DFT results

formula  space group  method  remark  E_f [eV/atom]
B5P2As2Sb  R3m, no. 160  MACE-MPA-0 (machine-learned potential)  -  0.00
YScCdAg  F-43m, no. 216  HSE06  doubtful: it includes the strain energy of another functional's geometry  -0.32
Rh5Pt  P4/mmm, no. 123  r2SCAN  -  -0.01
yttrium sesquiselenide  R-3c, no. 167  MACE-MPA-0+D3(BJ) (machine-learned potential)  -  -1.90